Computed values

HSE06 hybrid DFT run on CdZn2Se3, 2D form finished: electron affinity = 3.44 eV
OFR2 run on VMo3Ga2C2 (P3m1), neutral Mo-on-V antisite, 32-atom cell, from the pure elements (remark: doubtful: it includes the strain energy of another functional's geometry) finished: formation energy = 0.86 eV
r2SCAN meta-GGA run on In2NAs (Pmc21, no. 26) finished: density of states within about 0.4 eV of the Fermi level = 0.068 states/eV per atom
DFT (PBEsol) run on Co2ZrSi2 (I4/mmm), Ir substituting for Co, 25% Ir finished: density of states within about 0.4 eV of the Fermi level = 0.526 states/eV per atom
DFT (PBEsol) run on PbSnPo2 (R-3m, no. 166) finished: bulk modulus = 43 GPa
DFT (PBEsol) run on KYSiSe2S2 (P21, no. 4) finished: volume = 25.7 Å³/atom
DFT (PBEsol) run on LiAuH2 (R-3m, no. 166), (10-10) surface plane, film thickness 9.1 Å finished: ionization energy = 4.10 eV
r²SCAN+rVV10 run on CsRbAg2ZrTe4 (P2, no. 3), P_{Te} defect (site 1 of 2), on 1 of 16 sublattice sites finished: net spin moment of the cell = 1 μB, largest spin moment on one atom = 0.344 μB
HSE06 hybrid DFT run on InAl3Sb4 (R3m, no. 160) finished: calculated band gap = 1.44 eV
r²SCAN+rVV10 run on ScNiSn (P-62m, no. 189), (10-10) surface plane, film thickness 6.2 Å finished: density of states within about 0.2 eV of the Fermi level = 0.645 states/eV per atom
DFT-LDA run on Zr4GaSnC2 (P-6m2, no. 187) finished: density of states within about 0.4 eV of the Fermi level = 0.326 states/eV per atom
HSE06 hybrid DFT run on Au3CuIn (Pmmn, no. 59), (001) surface plane, film thickness 15.6 Å finished: work function = 4.02 eV
DFT (PBEsol) run on Sr2Fe2OSe2F2 (I4/mmm), neutral Fe interstitial, 36-atom cell (remark: doubtful: the cell isn't fully relaxed) finished: density of states within about 0.4 eV of the Fermi level = 0.494 states/eV per atom, spin polarisation near the Fermi level = -10.44 %, net spin moment of the cell = 26.96 μB, largest spin moment on one atom = 3.184 μB
DFT (PBEsol) run on CsKPt2O4 (Pm) (remark: doubtful: it relaxed to a cell whose proportions differ from the given one's by over 8%) finished: density of states within about 0.4 eV of the Fermi level = 0.545 states/eV per atom
vdW-DF2 run on SrPdZnGa (R3m, no. 160), neutral V_{Sr} defect, supercell of 32 atoms finished: density of states within about 0.4 eV of the Fermi level = 0.489 states/eV per atom
vdW-DF2 run on Nb3Cu (P4/nmm, no. 129) finished: density of states within about 0.4 eV of the Fermi level = 0.891 states/eV per atom
r²SCAN+D3(BJ)-ATM run on CaAl2O4 (P21/m, no. 11), Hf_{Al} defect (site 2 of 2), on 1 of 8 sublattice sites finished: net spin moment of the cell = 1 μB, largest spin moment on one atom = 0.117 μB
vdW-DF run on MoMnIrSi (F-43m, no. 216), (110) surface plane, film thickness 6.3 Å (remark: doubtful) finished: net magnetic moment = 0.63 μB/atom
r²SCAN+rVV10 run on MnSn2O2Cl2 (C2/m), sheet, 1 layer (remark: not the ground state) finished: net magnetic moment = 0.71 μB/atom
DFT (PBEsol) run on Li4TeSeO8 (P2221, no. 17) finished: volume = 10.3 Å³/atom
DFT (PBEsol) run on MgCu2SiSSe3 (Cm, no. 8), (010) surface plane, film thickness 11.9 Å finished: electron affinity = 3.97 eV
r2SCAN meta-GGA run on Ca5TaN4F2 (Amm2) finished: lattice constant a = 6.994 Å, lattice constant b = 9.611 Å, lattice constant c = 5.784 Å
rVV10 run on Sn2Sb2Se5 (P-3m1), Si substituting for Sb, 1 in 8 finished: substitution energy = 0.84 eV
r²SCAN+rVV10 run on In3Ga4AsSb6 (Cm, no. 8), neutral V_{Ga} defect (site 3 of 4), supercell of 42 atoms (remark: doubtful: the moment doesn't fit the electron count, so bands are partly filled on this k-mesh) finished: net spin moment of the cell = 1.208 μB, largest spin moment on one atom = 0.137 μB
mBJ run on AlSiP3 (Pnma, no. 62) finished: calculated widest gap near the Fermi level = 0.879 eV, calculated gap between filled and empty levels = 0.879 eV
WC run on Al5InP2As3Sb (Pmm2, no. 25) (remark: doubtful: it includes the strain energy of another functional's geometry) finished: energy of mixing from In6P2As3Sb and Al6P2As3Sb in the Pmm2 structure = 9.220 meV/atom
DFT (PBEsol) run on Hf2Ti3C4 (C2/m, no. 12), B_{C} defect (next to 1 Hf and 5 Ti), on 1 of 12 sublattice sites finished: density of states within about 0.4 eV of the Fermi level = 0.293 states/eV per atom
rVV10 run on TaMnTe2 (P21/c), sheet, 1 layer finished: density of states within about 0.2 eV of the Fermi level = 0.689 states/eV per atom, spin polarisation near the Fermi level = 21.06 %, largest spin moment on one atom = 0.633 μB
DFT (PBEsol) run on LaRh2CoB (P4/mmm, no. 123), neutral V_{Rh} defect, supercell of 30 atoms finished: density of states within about 0.4 eV of the Fermi level = 0.645 states/eV per atom, spin polarisation near the Fermi level = -38.01 %, net spin moment of the cell = 3.414 μB, largest spin moment on one atom = 0.679 μB
HSE06 hybrid DFT run on V3W3Cr2, thin film exposing the (010) face, thickness ≈ 8 Å, indexed as {110} in the underlying tetragonal cell, Mo substituted for the outermost V finished: density of states within about 0.2 eV of the Fermi level = 0.602 states/eV per atom
rev-vdW-DF2 run on Pt2Cu13 (P-1, no. 2), (001) surface plane, film thickness 10.9 Å (remark: doubtful: it includes the strain energy of another functional's geometry) finished: surface energy = 1.79 J/m2
HSE06 hybrid DFT run on Cd2SSe (R3m) finished: calculated widest gap near the Fermi level = 1.586 eV, calculated gap between filled and empty levels = 1.586 eV